According to ωB97M(2) with measured sublimation enthalpies and rev-vdW-DF2's formation energy of the solid, the reaction 3 MoCl4(g) + SiHCl3(g) + 7 H2(g) → Mo3Si(s) + 15 HCl(g) (remark: the same calculation in ωB97M-V missed its lab check) has a Δ$_{r}$H(298 K) of -0.12 eV.
At the r²SCAN+rVV10 level, SnS-structured monolayer SnSe (at +4% biaxial strain, relaxed from a polar start) (remark: not checked against measurements) shows a valence band maximum relative to the vacuum above (at 0.76 of the way from Γ to X) of -5.071 eV and a conduction band minimum relative to the vacuum above (at 0.80 of the way from Γ to X) of -3.414 eV.
According to HSE06, a Ga$_\text{In}$ center in bixbyite In$_{2}$O$_{3}$ [Ia$\bar{3}$, cubic] (on the In site with 6 O neighbours at a mean 2.18 Å, net spin 1 μB at charge +1 and 0 μB at charge 0) (remark: the host also self-traps holes; from an extrapolated curve; such barriers missed their lab check, and real ones can be far lower) has a classical hole capture barrier at charge 0 from the configuration coordinate diagram of 0.12 eV and a Marcus barrier height for hole trapping at the defect with charge 0 of 0.15 eV.
At the binary-encounter-Bethe (BEB) theory on Hartree-Fock orbitals with an ωB97M-V threshold level, gaseous CoEt(CO)3 (name: tricarbonyl(ethyl)cobalt) (remark: not checked against measurements; its ionization threshold is unsure; Hartree-Fock's electronic state may differ from DFT's) shows a total electron-impact ionization cross section at 50 eV of 13.5 Å², a total electron-impact ionization cross section at 70 eV of 15.2 Å², a total electron-impact ionization cross section at 100 eV of 15.7 Å², a total electron-impact ionization cross section at 200 eV of 13.8 Å², a total electron-impact ionization cross section at 500 eV of 8.85 Å² and a total electron-impact ionization cross section at 1000 eV of 5.58 Å².
At the optB88-vdW//rev-vdW-DF2 level, an overlayer of CHC on the Si-terminated hexagonal MoSi$_{2}$(10$\bar{1}$1) surface (1.07 nm² cell) (remark: not checked against measurements; lies above a mixture of thinner and denser layers in rev-vdW-DF2) shows an average formation energy per adsorbed species at 5.6 per square nanometre, relative to CH$_{4}$ and H$_{2}$ in the gas phase of 2.92 eV.
At the r²SCAN+rVV10//rev-vdW-DF2 level, the loss of one F atom from adsorbed BH$_{2}$F to the Mo(110) surface, leaving BH$_{2}$* and F* (remark: the same calculation in rev-vdW-DF2 missed its lab check) shows an intrinsic activation energy of the surface step, from the adsorbed reactant of 0.64 eV and an E$_{a}$,app (from the gas-phase reactant) of -1.66 eV.
At the r²SCAN+rVV10 level, aniline adsorbed on hydroxylated monoclinic HfO2(001), with 7.6 bridging OH per nm² (coverage 0.95 per nm², intact) shows a net Bader charge of the adsorbate of 0.07 e and a change in vacuum level on adsorption of -0.61 eV.
At the HSE06 level, a V$_\text{Be}$-V$_\text{O}$ pair in bromellite (BeO) (in its lowest form at each charge) (remark: not checked against measurements) shows an algebraically smallest eigenvalue of P$_{ij}$, the elastic dipole tensor, in the 0 charge state (positive if the crystal expands) of 4.6 eV, a second-largest principal component of the elastic dipole tensor for charge state 0 (positive if the defect expands the lattice) of 8.1 eV and an elastic dipole tensor, max. principal value (q = 0, > 0 for expansion) of 9.4 eV.
At the HSE06 on r²SCAN geometries level, a Zn atom (bonded to 4 O; to 5 O without the defect; 3.91 Å from the defect) at an O vacancy (charge 0; the missing O was bonded to 2 In and 1 Ga; nearest metals Ga at 1.6 Å, In at 1.7 Å, In at 2.5 Å, In at 3.5 Å and In at 3.5 Å) in a-InGaZnO$_{4}$ model prepared by cooling at 270 K/ps (remark: such values missed their lab check; a learned potential made the glass) shows a ⁶⁷Zn quadrupolar coupling constant C_Q of 27.9 MHz.
According to ωB97X-D3(BJ), gaseous Ni(CNMe)⁻ (doublet, anion of: (methyl isocyanide)nickel) has a center-to-ligand Ni-C separation of 1.750 Å.
At the r²SCAN+rVV10 with HSE06 band edges level, C on Te's site in ZnTe [F-43m] (remark: spin-orbit coupling matters here, and is left out; a charge may not be stable) shows a (0/-1) acceptor level above the valence band of 0.18 eV, a (0/-1) acceptor level below the conduction band of 2.15 eV, a (-1/-2) double acceptor level above the valence band of 0.40 eV and a (-1/-2) double acceptor level below the conduction band of 1.93 eV.
According to r²SCAN, the intrinsic stacking fault on (111) in C [Fd-3m] (under 2% tensile biaxial strain in the plane, repeated every 47 Å) (remark: not checked against measurements; a shift away from the gap comes only from the repetition) has a calculated BGN of 0.017 eV, a valence-band offset relative to the perfect crystal (positive when the edge is higher) of 0.044 eV and a conduction-band-edge shift with respect to the defect-free crystal, ΔE$_{CBM}$ of 0.027 eV.
At the harmonic transition-state theory on rev-vdW-DF2 level, the loss of one H atom from adsorbed CH$_{3}$NC to the Ru(0001) surface, leaving CH$_{2}$NC* and H* (remark: this method missed its lab check on barriers) shows a log10 of the forward rate constant in s⁻¹ at 200 °C of 6.1, a log10 of the forward rate constant in s⁻¹ at 300 °C of 7.2, a log10 of the forward rate constant in s⁻¹ at 400 °C of 8.0 and a log10 of the reverse rate coefficient in s⁻¹ per surface site at 300 °C, for unit coverages of the reacting species of 6.6.
According to transition-state theory on HSE06//r²SCAN+rVV10 with r²SCAN+rVV10's prefactor, a single In adatom on H-terminated Si(111) (one H per surface Si atom) (remark: the same calculation in r2SCAN+rVV10 missed its lab check on barriers; a lower site between the capping atoms may have been missed; the program warned about an electronic state) has a k$_{hop}$ per path along the easiest direction (T = 25 °C) of 7.9e+09 s⁻¹ and a k$_{hop}$ per path along the easiest direction (T = 100 °C) of 2e+10 s⁻¹.
At the scalar-relativistic r²SCAN level, neutral atomic gallium in the gas phase (lowest spin-unrestricted state found) shows a net number of unpaired spins of 1 and a highest occupied orbital energy of -3.18 eV.
According to r²SCAN+rVV10, Al$_{0.67}$Sc$_{0.33}$N:B (8.33 cat%), layered hexagonal structure with the layers fixed flat (clamped to the wurtzite phase's (0001) plane at +2% biaxial strain, one quasi-random Al28Sc16B4N48 cell) has a crystal volume per cation-sublattice site of 21.33 Å3, a ratio of the c to the a lattice parameter of 1.358 and a mean in-plane stress (tensile positive) of -4.1 GPa.
At the r²SCAN level, Sb substituting for Si at the coincidence interface of Si-terminated CoSi2(111) with Ru(0001) (one solute atom per 0.86 nm², matched at 7:13 surface cells, rotated by 5.2°, Ru strained by 2% and 2%) (remark: this method missed its lab check; an idealized interface, with no sites tried inside the Ru; the conductor would break within itself first) shows a change in Griffith work of interfacial separation per solute atom (Rice-Wang, negative if embrittling), solute on the CoSi$_{2}$ fracture surface of -2.07 eV and a change in Griffith work of interfacial separation due to the solute, per unit area, solute on the CoSi$_{2}$ free surface after cleavage of -0.39 J/m2.
According to r²SCAN with semicore states, a Ga atom (bonded to 4 O at 1.83 to 1.88 Å) in amorphous indium gallium zinc oxide with an atomic ratio of In:Ga:Zn = 4:2:3 (defect-free, quenched sample 3) (remark: such values missed their lab check; a learned potential made the glass) has a gallium-71 quadrupolar coupling C_Q of -13.6 MHz.
According to HSE06, a Cl$_\text{O}$ center in Cu$_{2}$O [Pn$\bar{3}$m, cubic] (in its lowest form at each charge) (remark: not checked against measurements) has a one third of the trace of the isotropic elastic dipole tensor, Tr(P)/3, in the +1 charge state with the Fermi energy at the valence-band edge (positive if the defect expands the lattice) of 14.3 eV.
According to HSE06 ΔSCF, a Hf atom (bonded to 8 O at 2.04 to 2.42 Å; 5.2 Å into the amorphous HfO2 from the interface) in a stack of non-crystalline HfO$_{2}$ layer over a non-crystalline In$_{3}$GaZn$_{2}$O$_{8}$ underlayer (remark: atoms' shifts narrowly missed their lab check; one small model of the interface; the frozen core made Hf's shifts 21% too large in test molecules) has a ΔBE(Hf 4f) vs. the amorphous HfO$_{2}$ interior mean of -0.38 eV.
According to r²SCAN ΔSCF on r²SCAN+rVV10 geometries, a surface Si atom (bonded to 3 Co and 2 Si, and to N of the adsorbate; 0.1 Å above the adsorbate-free surface's top heavy atom) beside intact adsorbed Sn(NMe2)4 on adsorbate-free CoSi$_{2}$(111) cut to expose an intact Si-Co-Si sandwich layer (coverage 0.91 per nm²) (remark: its lab check passed, but had no case like this; partly dissociated, with a bond stretched by over 18%; at best metastable, as a reacted form is lower) has an E$_{B}$(Si 2p3/2) (E$_{F}$ = 0, calibrated to one experimental line) of 99.50 eV, a ΔBE(Si 2p3/2) vs. the substrate peak of 0.11 eV, a ΔBE_initial(Si 2p3/2) vs. substrate peak of 0.09 eV and a ΔBE_final(Si 2p3/2) vs. substrate peak of 0.02 eV.
At the ωB97X-D3(BJ) level, gaseous AlH(SH)⁺ (singlet, cation of: hydrido(sulfanyl)aluminium) shows a Hirshfeld charge on Al of 0.93 e, a Hirshfeld net atomic charge of the lone H substituent at the central Al of -0.04 e and a sum of Hirshfeld atomic charges over the SH fragment of 0.11 e.
According to rev-vdW-DF2, cyclo[C(CHCH3)CHCHCHCH] adsorbed on Ir(111) precovered with 5.8 O per nm² (1.03 nm² cell) has a shortest C–Ir bond length between adsorbate and surface of 2.15 Å and a d$_{max}$(C-C) within the adsorbate of 1.52 Å.
At the r²SCAN level, the polar Pca2₁ phase of HfO$_{2}$ with 18.8 cat.% Ga and compensating vacancies on 4.69% of O sites (stress-free, one quasi-random Hf26Ga6O61 cell) shows a mean static dielectric constant at fixed strain of 21.7, a clamped static relative permittivity along a (long axis) of 19.7, a clamped static relative permittivity along b of 22.9 and a static dielectric constant along the polar c axis at fixed strain of 22.6.